First-principles data

compound  space group  theory  volume [Å³/atom]
HfZr2S6  P-3m1, No. 164  MACE-MPA-0 (machine-learned potential)  18.4
IrAg2CuAl4  P3m1, No. 156  GGA-PBEsol  15.5
HfZrTa2W4C8  P-1, No. 2  PET-OMAD-S (machine-learned potential)  10.9
Mo3WS4Se4  Pm, No. 6  rev-vdW-DF2  19.2